PBEsol predicts that the band of the Hf-N stretch of NH bonded to Hf and N (mixed with the motion of the slab's own bonds; one mode per cell) at the reacting site after the step O-HfCl3* + Me2NNH2 → O-HfCl2(NHNMe2)* + HCl (earlier: HfCl4 binds at O-H and loses Cl as HCl) on Q³ α-cristobalite SiO2(101) surface (4.9 SiOH nm⁻²) (1.6 nm² cell) (remark: not checked against measurements; the product may have lower forms; less sure, as it couples to atoms that were held) has an out-of-plane IR intensity per cell of 16 km/mol.